First-principles data

ordered In0.25Al0.75As (P-43m, no. 215), aluminum-site tantalum (TaAl), an ordered alloy by DD-RSH-CAM (remark: a charge may not be stable) → lowest stable charge -1 e
rhombohedral AlLaO3 (R-3c, no. 167), lanthanum-site carbon (CLa) by DD-RSH-CAM (remark: r2SCAN misplaces the host's 4f levels; the host's gap may be too wide; this method missed its lab check) → transition level above valence band (+1/-1) 4.09 eV, transition level below conduction band (+1/-1) 2.33 eV, transition level above valence band (-1/-2) 5.31 eV, transition level below conduction band (-1/-2) 1.10 eV
(2×1)-reconstructed Ge(100) surface with each dimer atom capped by a single H, etch step (*Ge)2(*GeH)Ge(OH) + HF(g) → (*Ge)(*GeH)GeF(OH) + *GeH (HF breaking the Ge-Ge back bond), 1.28 nm² cell by RPBE//r2SCAN+rVV10 (remark: not checked against measurements) → adsorption energy before reaction (negative if bound) -0.31 eV, reaction energy (from the separated reactants to the product) 0.44 eV
hydroxyl-terminated hexagonal La2O3(0001) with a surface OH density of 10.0 nm⁻², O atom (bonded to C; accepting 3 H bonds from O) of intact adsorbed hexafluoroacetylacetone (enol), coverage 0.83 per nm² by PBEsol ΔSCF on r2SCAN+rVV10 geometries (remark: its lab check passed, but had no case like this; one of several forms of this termination; the surface is metastable, as it has a lower form; the substrate's O line converged slowly; a bond of the surface opens; a little less sure, as it converged slowly) → core-level O 1s binding-energy shift (relative to the substrate's own line) 2.44 eV
non-crystalline Ga2O3, O atom (of a hydroxyl; neighbours Ga at 1.83 Å (which has 4 O), Ga at 2.03 Å (6 O); H at 0.978 Å; 0.98 Å from the defect) at interstitial H (charge -1; as a hydroxyl; nearest metals Ga at 2.3 Å, Ga at 2.5 Å, Ga at 2.7 Å, Ga at 2.8 Å and Ga at 3.0 Å) by LAK on r2SCAN geometries (remark: such values missed their lab check; a learned potential made the glass; metals trap two of the electrons; includes a lasting rearrangement of the glass) → quadrupole coupling C_Q of ¹⁷O 7.42 MHz, field-gradient asymmetry η 0.68
alpha-quartz GeO2 (P3_121, no. 152), fluorine–yttrium defect pair (FO–YGe), in its lowest form at each charge by HSE06 (remark: not checked against measurements) → relaxation volume (charge +1, Fermi level at the valence band top) 13.9 Å³, relaxation volume (charge +1, Fermi level at the conduction band bottom) 22.8 Å³
amorphous In-Ga oxide (In:Ga = 2:1), O atom (bonded to 2 In and 1 Ga; 3.37 Å from the defect) at an O vacancy (charge +2; the missing O was bonded to 2 In and 2 Ga; nearest metals In at 1.8 Å, Ga at 2.1 Å, In at 2.2 Å, Ga at 2.6 Å and Ga at 3.4 Å) by LAK on r2SCAN geometries (remark: such values missed their lab check; a learned potential made the glass; includes a lasting rearrangement of the glass) → quadrupole coupling C_Q of ¹⁷O -3.33 MHz
freestanding (110)-oriented rutile TiO2 (P42/mnm) film 6 cation layers thick, 2×1 cell, bare, doped with 2 Lu for Ti and 1 O vacancy per 38 Å² cell, dopants in the outermost cation layer by r2SCAN+rVV10 (remark: not checked against measurements) → mean effective coordination number of Lu 6.2, mean bond length of Lu 2.244 Å, mean Bader charge of Lu 2.15 e, shortest distance from Lu to Lu 3.16 Å, shortest distance from Lu to O vacancy 1.46 Å, mean change in the bond vectors far from the dopants 0.03 Å
zinc blende Si0.5Ge0.5 (F-43m, no. 216), silicon-site tantalum (TaSi), an ordered alloy, charge 0, spin 1/2, about D2d symmetry, nucleus: Si with 4 Ge at 2.39 to 2.40 Å, 7.87 Å from the atom with the most spin, mean of 8 alike by HSE06 → net spin on the atom (in its Voronoi cell) 0.001 electrons
ordered Hf0.5Zr0.5O2 (P2_1, no. 4), palladium interstitial (Pd_i), an ordered alloy by G0W0@r2SCAN + r2SCAN relaxation energies (remark: a lower state may be missing; less sure for a partly filled d or f shell; the host's gap may be too narrow; not converged with the cell's size; not checked against measurements) → transition level above valence band (+2/+1) 2.46 eV, transition level above valence band (+1/0) 2.81 eV
SiClI(CH3)2 + HI → SiClI2CH3 + CH4 (gas-phase protonolysis) by transition-state theory with Eckart tunneling on PBE0-D3(BJ)//ωB97X-D3(BJ) (remark: the same calculation in ωB97M-V missed its lab check on rates) → log10 of the rate constant in cm³ molecule⁻¹ s⁻¹ (100 °C, high-pressure limit) -37.4, log10 of the rate constant in cm³ molecule⁻¹ s⁻¹ (200 °C, high-pressure limit) -32.4, log10 of the rate constant in cm³ molecule⁻¹ s⁻¹ (300 °C, high-pressure limit) -29.1, log10 of the rate constant in cm³ molecule⁻¹ s⁻¹ (400 °C, high-pressure limit) -26.8
porous organosilicate glass (SiCOH) with two methyl groups to three Si (modelled as Si27C18O45H54), reaction Si-CH3 + CH3OH → Si-OCH3 + CH4 of one molecule with one Si-CH3 bond, at one 1.84 Å bond picked for a low transition state, with the attacked Si bonded to 3 O and 1 C, and the leaving C to 3 H and 1 Si at angles of 110°, 111° and 111° to the bond by PBE0-D3(BJ) on r2SCAN+rVV10 geometries (remark: the same calculation in r2SCAN+rVV10 missed its lab check on reaction energies; the glass is a bond-switching model) → reaction energy (from the free gas and the empty glass, with the by-product removed to the gas, negative if favourable) -1.16 eV
O vacancy near the interface between amorphous SiO2 and monolayer MoS2, SiO2 on top, 6.1 Å into the amorphous SiO2 from interface 1, at a site bonded to 2 Si by TASK (remark: one site in one model; shallow levels aren't counted) → stable charge with the Fermi level at the VBM of monolayer MoS2 2 e, stable charge with the Fermi level at the CBM of monolayer MoS2 0.00 e
CHCCCH adsorbed on the Rh (100) facet by optB88-vdW//rev-vdW-DF2 (remark: the same calculation in rev-vdW-DF2 missed its lab check) → adsorption energy (negative if bound) -4.74 eV, formation energy (against CH4(g) and H2(g)) 3.97 eV
α-cristobalite SiO2(101) with 4.9 single silanols per nm², band of the antisymmetric deformation of CH3 bonded to C (2 modes per cell) at the reacting site after the step O-H* + Hf(MeCp)2Me(OMe) → O-Hf(MeCp)Me(OMe)* + MeCpH, 1.6 nm² cell by PBEsol (remark: not checked against measurements; the product may have lower forms; rough, from few k-points) → infrared intensity (per cell, summed over both in-plane directions) 17 km/mol
uncovered GaN(10-10), band of the Hf-Cl stretch of Cl bonded to Hf (one mode per cell) at the reacting site after the step HfCl4 → HfCl3* + Cl*, 1.0 nm² cell by rev-vdW-DF2 (remark: the product may have lower forms) → mean length of the stretching bonds 2.315 Å
wurtzite Zn0.67Mg0.33O with Be on 4.17% of the cation sites, stress-free, one quasi-random Zn30Mg16Be2O48 cell, uniform polarization reversal through the layered hexagonal structure by r2SCAN+rVV10 (remark: this method missed its lab check; real films switch at far lower fields) → intrinsic coercive field from the path's steepest slope (forward) 13.4 MV/cm, intrinsic coercive field from the path's steepest slope (backward) 13.0 MV/cm
borosilicate glass with four B to 15 Si (modelled as Si30B8O72), one HF molecule by transition-state theory on PBE0-D3(BJ) on r2SCAN+rVV10 geometries (remark: not checked against measurements; the glass is a bond-switching model; may hold only below about 10^3 Pa; uncertain by an order of magnitude or more; a real film may be far more permeable; in some cells one of the path's saddles is unconfirmed, so the barrier may be too low) → log10 of the permeability in mol/(m s Pa) (dilute gas, 25 °C, median over 5 cells) -18.2
ordered Ga0.125Al0.875N (Cm, no. 8), aluminum-site niobium (NbAl), an ordered alloy, on the 4b site with 4 N neighbours at a mean 1.89 Å by r2SCAN with HSE06 band edges → zero phonon line (hole capture at charge +1) 2.86 eV, relaxation energy (hole capture at charge +1) 0.78 eV, mean phonon energy (hole capture at charge +1) 86 meV, lower bound on the Huang Rhys factor (hole capture at charge +1) 9.0, classical barrier to nonradiative capture (hole capture at charge +1) 1.40 eV, emission width at 300 K (hole capture at charge +1) 0.63 eV
gas-phase dissociation MnCp(C2Me2)(CO) → Mn(C2Me2)(CO) + Cp, C2Me2: 2-butyne by PBE0-D3(BJ)//ωB97X-D3(BJ) (remark: not checked against measurements; a ground state's spin is unsure) → bond dissociation energy at 0 K 3.16 eV
an extra Co atom in amorphous SrTiO3, charge 0, mean over cells by r2SCAN (remark: a learned potential made the glass) → Bader charge of Co (at the start of migration) 0.54 e, net spin moment (at the start of migration) 1 μB, distance from Co to its nearest atom (at the start of migration) 1.90 Å, strain energy of the glass (at the start of migration) 1.56 eV
glassy GeS2, reaction Ge-S + HCl → Ge-Cl + H-S of one molecule with one Ge-S bond, at one 2.21 Å bond picked as typical, with the attacked Ge bonded to 4 S, and the leaving S to 2 Ge at an angle of 98° to the bond by r2SCAN+rVV10 (remark: not checked against measurements; a learned potential made the glass) → energy of the molecule beside the bond before it reacts (relative to the free gas and the empty glass) 0.22 eV
H diffusion along the coincidence interface of Mo(110) with bcc Ta(110), matched at 9:8 surface cells, rotated by 19.5°, Ta strained by 1.1% and 1.1% by r2SCAN (remark: this method missed its lab check; an idealized interface; the defect probably lies lower away from the interface; an atom of the conductor has entered the other material) → energy of the interstitial H above the most stable state of H there 0.00 eV
glassy MgSiO3, reaction Mg-O + NH3 → Mg-NH2 + H-O of one molecule with one Mg-O bond, at one 1.91 Å bond picked for a low transition state, with the attacked Mg bonded to 5 O, and the leaving O to 1 Si and 2 Mg at angles of 88° and 170° to the bond, in the product by r2SCAN+rVV10 (remark: a learned potential made the glass; other bonds change too; the attacked bond doesn't fully break) → distance from the attacked Mg to the leaving O 2.15 Å, distance from the attacked Mg to the molecule's N 2.07 Å, distance from the molecule's N to the transferred H 3.00 Å, distance from the leaving O to the transferred H 0.99 Å
In-Ga-O in the amorphous phase (In:Ga at. ratio 1:1), O atom (bonded to 2 In and 1 Ga; 3.53 Å from the defect) at interstitial H (charge -1; as H on metal; nearest metals In at 1.8 Å, In at 2.0 Å, Ga at 3.1 Å, Ga at 3.5 Å and Ga at 3.7 Å) by r2SCAN (remark: not checked against measurements; a learned potential made the glass; usually not the lowest form at this charge; without the cell's charged background, about 0.2 eV higher per unit of positive charge; with the core hole its sign may differ) → initial-state O 1s binding-energy shift (relative to its element's mean in the defect-free film) 0.34 eV, initial-state O 1s binding-energy shift (relative to the same atom without the defect) 0.08 eV
interstitial Rh in amorphous Ge2As3Se5, mean over cells' lowest sites by PBEsol on r2SCAN geometries (remark: not checked against measurements; a learned potential made the glass; the guest binds to a flaw of the glass in some cells; inside a band) → transition level above valence band (+3/+1) -0.13 eV
β-Si3N4(0001) with 6.0 NH2 and 6.0 NH per nm², band of the wag of NH2 bonded to Si (mixed with the bend of NH bonded to two Si; one mode per cell) at the reacting site after the step Ru(dmbd)(CO)3 → Ru(dmbd)(CO)2* + CO (dmbd = 2,3-dimethylbutadiene), 1.5 nm² cell by PBEsol (remark: such values missed their lab check in r2SCAN+rVV10; the product may have lower forms; less sure, as it couples to atoms that were held) → harmonic wavenumber 705 cm-1
Ga-Zn-O in the amorphous phase (Ga:Zn at. ratio 2:1), metal atom (of those within 4 Å) whose 1s level changes most at an O vacancy (charge +2) by LAK ΔSCF on r2SCAN geometries (remark: not checked against measurements; a learned potential made the glass; without the cell's charged background, about 0.2 eV higher per unit of positive charge; some sites include a lasting rearrangement of the glass) → core-level Zn 2p binding-energy shift (relative to its element's mean in the defect-free film, mean over the 7 sites where it's bonded to 3 O) 0.64 eV, core-level Zn 2p binding-energy shift (relative to its element's mean in the defect-free film, mean over the 4 sites where it's bonded to 4 O) 0.41 eV
2H-WS2, carbon–molybdenum defect pair (CS–MoW), 2H polytype, at the measured lattice, charge 0, Cs symmetry, atom: the defect's C, with 2 W and 1 Mo as neighbours by r2SCAN → single-atom (Einstein) wavenumber (stiffest axis, with all other atoms held) 654 cm-1, single-atom (Einstein) wavenumber (middle axis, with all other atoms held) 628 cm-1, single-atom (Einstein) wavenumber (softest axis, with all other atoms held) 604 cm-1
InMe3 adsorbed on graphite(0001), coverage 0.77 per nm², intact by rev-vdW-DF2//r2SCAN+rVV10 (remark: not checked against measurements) → adsorption energy (negative if bound) -0.56 eV
sphalerite-structure ZnO:(Li,B) with 4.17 at.% Li and 4.17 at.% B relative to all cations, stress-free, one quasi-random Zn44Li2B2O48 cell by HSE06 on r2SCAN+rVV10 geometries (remark: not checked against measurements) → highest filled level relative to the wurtzite phase's (aligned at the anions) 0.04 eV, lowest empty level relative to the wurtzite phase's (aligned at the anions) -0.11 eV
Si on C's site near the interface of nitrided SiO2 on the polar faces of 4H-SiC, 3.1 Å into the 4H-SiC from interface 2, the C face, (000-1), of 4H-SiC against nitrided SiO2, at a site bonded to 4 Si by r2SCAN (remark: one site in one model; the same calculation in HSE06 missed its lab check) → transition level above valence band of 4H-SiC (0/-2) 2.14 eV